Simulation summary

GaPr₄La₂Li₂ (space group I4/mmm, no. 139)
functional: PBEsol
shear elastic modulus: 13 GPa
E: 34 GPa

ZnBaI₄ (space group P2₁/c, no. 14), temperature: 300
functional: Boltzmann equation in r²SCAN
average frequency-normalised phonon broadening at room temperature at the r2SCAN level: 9.3 %

Mg₉Sr₈Na₇ (space group P3̄m1, no. 164)
functional: r²SCAN
magnetic moment per atom: 0.00 μB per atom

Zn3Ga9O16 (space group P-4m2), (001) surface
functional: r²SCAN
surface energy per unit area: 0.68 J/m^2

AlNb₂Sc₂C₃ (space group P6₃/mmc, no. 194), element: Al
functional: r²SCAN, harmonic
one-dimensional root-mean-square displacement of aluminum at 298 K from r2SCAN: 0.138 angstrom

TlHf₂C MAX phase
functional: isotropic Eliashberg theory in r²SCAN
isotropic Eliashberg Tc (r2SCAN): 0.0 K

RuTa₂KTe₃ (space group P2₁/m, no. 11)
functional: vdW-DF3-opt2
calculated density: 7.96 g/cm3
signed distance to the hull of all other phases (positive above): 4 meV/atom
total density of states (TDOS) at EF: 0.33 per eV per atom

Re3Ni (space group Pm-3m)
functional: PBEsol
magnetic moment per atom: 0.00 μB per atom

TlAg2Ga3Al4Se12 (space group P21)
functional: HSE06
calculated smallest direct band-gap energy Eg,dir: 3.00 eV

Al₄La₃O₇ (space group I4/mmm, no. 139)
functional: r²SCAN
formation energy per atom: -2.88 eV/atom

Ti₃Ni₅O₁₂ (space group R3, no. 146), gap: HSE06, wavelength: 589, thickness: 200
functional: r²SCAN+U with independent particles and HSE06's gap, where absorption reaches 1 per μm
remark: by direct transitions alone, 0.03 eV above the indirect gap
photon energy at α = 1 × 10⁴ cm⁻¹: 2.01 eV

La2NiHfO6 (space group P21/c), temperature: 300
functional: Boltzmann equation in r²SCAN+U
mode-averaged phonon linewidth normalized by frequency at room temperature in r2SCAN with a Hubbard U correction: 2.8 %
coherence fraction κC/κL at room temperature (r2SCAN+U, BTE): 10.95 %

Pb4AsP3 (space group P-3), temperature: 300
functional: Boltzmann equation in r²SCAN+rVV10
Tr(κL)/3 at room temperature from DFT (r2SCAN) and the Boltzmann transport equation: 1.12 W m-1 K-1
κ_lat along the lowest-conductivity axis (T = 300 K, BTE, r²SCAN): 0.63 W m-1 K-1
κL,max/κL,min at room temperature (r2SCAN, BTE): 2.18
mean ratio of phonon line width to phonon frequency at room temperature (DFT-BTE, r2SCAN): 1.87 %
Wigner coherence term as a fraction of the total lattice thermal conductivity at room temperature (r2SCAN, Boltzmann transport): 5.25 %

Mn5Ti3GeO18 (space group Cm)
functional: r²SCAN
magnetic moment per atom: 0.00 μB per atom

ZnPb₃O₄ (space group P2₁3, no. 198), (110) surface plane
functional: r²SCAN
remark: perhaps lowered by a distortion
surface energy per unit area: 0.34 J/m^2

TlHf3S6 (space group P-3m1)
functional: r²SCAN+rVV10
magnetic moment per atom: 0.00 μB per atom